According to r2SCAN with HSE06 band edges, Mn on Cu's site in AgCuIn2S4 (space group I-42m) (in the growth that favours it most) (remark: further charges may be stable) has a formation energy with Fermi level at valence band top (charge +1) of -0.47 eV.
At the r2SCAN with HSE06 band edges level, the Eu(Sr) defect in SrBe2N2 (space group I4/mcm) (at the allowed chemical potentials that minimize its formation energy) shows a formation energy with Fermi level at valence band top (charge 0) of 0.04 eV.
At the r2SCAN with HSE06 band edges level, Ni on Hf's site in tetragonal SrHfO3 (space group I4/mcm) (in the growth that favours it most) (remark: further charges may be stable; The perfect crystal gains by a distortion that a defect or a carrier set off in another calculation, so it is probably unstable at 0 K, and these numbers are for the undistorted form) shows a formation energy with Fermi level at valence band top (charge -3) of 11.12 eV and a formation energy with Fermi level at valence band top (charge -4) of 16.86 eV.
According to r2SCAN+rVV10 with HSE06 band edges, the Zr(Bi) defect in BiF5 (bismuth pentafluoride) (space group I4/m) (chemical potentials set by the host's decomposition products) has a formation energy with Fermi level at valence band top (charge 0) of 1.99 eV.
According to r2SCAN with HSE06 band edges, the Ba(Si) defect in α-silicon nitride (6c site at fractional coordinates (0.08, 0.51, 0), growth optimized for forming this defect) (remark: further charges may be stable) has a formation energy with Fermi level at valence band top (charge 0) of 7.06 eV, a formation energy with Fermi level at valence band top (charge -1) of 9.36 eV and a formation energy with Fermi level at valence band top (charge -2) of 12.52 eV.
At the r2SCAN+rVV10 with HSE06 band edges level, the Te(V) defect in ScVTe2O8 (space group P21/c) (at the allowed chemical potentials that minimize its formation energy) shows a formation energy with Fermi level at valence band top (charge +1) of -0.62 eV, a formation energy with Fermi level at valence band top (charge 0) of 1.70 eV, a formation energy with Fermi level at valence band top (charge -1) of 3.56 eV and a formation energy with Fermi level at valence band top (charge -2) of 6.47 eV.
At the r2SCAN+rVV10 with HSE06 band edges level, the Mn(Ca) defect in Ca8AsP3I4 (space group R-3m) (Wyckoff site 18h, x = 0.16, y = 0.84, z = 0.6, growth conditions giving the lowest defect formation energy) shows a formation energy with Fermi level at valence band top (charge +2) of 0.49 eV, a formation energy with Fermi level at valence band top (charge +1) of 0.44 eV and a formation energy with Fermi level at valence band top (charge 0) of 0.78 eV.
According to r2SCAN with HSE06 band edges, the Sn(Zn) defect in inverse spinel zinc orthostannate (space group Imma) (4c site at fractional coordinates (0.25, 0.25, 0.25), growth optimized for forming this defect) (remark: further charges may be stable) has a formation energy with Fermi level at valence band top (charge 0) of 1.14 eV.
At the r2SCAN with HSE06 band edges level, the Nb(i) defect in scheelite yttrium niobate (at the allowed chemical potentials that minimize its formation energy) shows a formation energy with Fermi level at valence band top (charge -1) of 8.29 eV.
According to r2SCAN with HSE06 band edges, La on Ca's site in Ca2TiO4 (space group Pnma) (site 4c at 0.22 0.25 0.49, in the growth that favours it most) (remark: further charges may be stable) has a formation energy with Fermi level at valence band top (charge 0) of 0.71 eV.
According to r2SCAN with HSE06 band edges, the As(Ge) defect in Sr2GeO4 (strontium orthogermanate) (space group Pna21) (Wyckoff position 4a at (0.02, 0.27, 0.65), chemical potentials most favourable to the defect) has a formation energy with Fermi level at valence band top (charge 0) of 1.42 eV.
At the r2SCAN+rVV10 with HSE06 band edges level, the Li(Mo) defect in molybdenite (molybdenum disulfide) (space group P63/mmc) (at the allowed chemical potentials that minimize its formation energy) shows a formation energy with Fermi level at valence band top (charge -2) of 5.08 eV and a formation energy with Fermi level at valence band top (charge -3) of 6.51 eV.
According to r2SCAN with HSE06 band edges, the Al(Ge) defect in stillwellite-type lanthanum borogermanate (space group P31) (at the allowed chemical potentials that minimize its formation energy) has a formation energy with Fermi level at valence band top (charge 0) of 2.05 eV and a formation energy with Fermi level at valence band top (charge -1) of 3.23 eV.
At the r2SCAN with HSE06 band edges level, the Se(i) defect in Mg6Se5S (space group C2/m) (at the allowed chemical potentials that minimize its formation energy) (remark: further charges may be stable) shows a formation energy with Fermi level at valence band top (charge 0) of 2.21 eV and a formation energy with Fermi level at valence band top (charge -2) of 8.66 eV.
According to r2SCAN with HSE06 band edges, interstitial N in SrSi7N10 (space group Pc) (in the growth that favours it most) has a formation energy with Fermi level at valence band top (charge +3) of 1.43 eV.
According to r2SCAN with HSE06 band edges, Al on Zr's site in Fr2ZrW3O12 (space group C2) (in the growth that favours it most) (remark: further charges may be stable) has a formation energy with Fermi level at valence band top (charge +1) of 0.38 eV.
At the r2SCAN with HSE06 band edges level, the Hf(Sn) defect in rutile tin dioxide (space group P42/mnm) (at the allowed chemical potentials that minimize its formation energy) shows a formation energy with Fermi level at valence band top (charge 0) of 0.33 eV.
At the r2SCAN with HSE06 band edges level, the O(i) defect in natrotantite (Na2Ta4O11) (at the allowed chemical potentials that minimize its formation energy) (remark: further charges may be stable) shows a formation energy with Fermi level at valence band top (charge +3) of -0.83 eV and a formation energy with Fermi level at valence band top (charge +2) of -0.12 eV.
According to r2SCAN with HSE06 band edges, the Sr(i) defect in Sr2ZrO4 (space group Pbam) (at the allowed chemical potentials that minimize its formation energy) (remark: further charges may be stable) has a formation energy with Fermi level at valence band top (charge +1) of -0.34 eV.
According to r2SCAN with HSE06 band edges, the Nb(Zr) defect in BaZrN2 (space group P4/nmm) (at the allowed chemical potentials that minimize its formation energy) (remark: further charges may be stable) has a formation energy with Fermi level at valence band top (charge +1) of -1.58 eV and a formation energy with Fermi level at valence band top (charge 0) of 0.48 eV.
According to r2SCAN with HSE06 band edges, the Nb(W) defect in Cu2WO4 (space group P-1) (2i site, fractional coordinates 0.35, 0.64, 0.77, growth regime where this defect forms most readily) (remark: further charges may be stable) has a formation energy with Fermi level at valence band top (charge 0) of 0.50 eV and a formation energy with Fermi level at valence band top (charge -1) of 1.08 eV.
At the r2SCAN with HSE06 band edges level, the Ba(In) defect in BaIn2O4 (space group P21/c) (4e site at (0.44, 0.25, 0.45), most favorable growth conditions for the defect) shows a formation energy with Fermi level at valence band top (charge +1) of 0.93 eV and a formation energy with Fermi level at valence band top (charge -1) of 2.97 eV.
According to r2SCAN with HSE06 band edges, the C(N) defect in Al5C3N (space group P63mc) (at the allowed chemical potentials that minimize its formation energy) has a formation energy with Fermi level at valence band top (charge 0) of 0.66 eV and a formation energy with Fermi level at valence band top (charge -1) of 0.81 eV.
According to r2SCAN with HSE06 band edges, the Sn(i) defect in Ca2SnO4 (calcium orthostannate) (space group Pbam) (at the allowed chemical potentials that minimize its formation energy) (remark: further charges may be stable) has a formation energy with Fermi level at valence band top (charge +2) of -0.64 eV.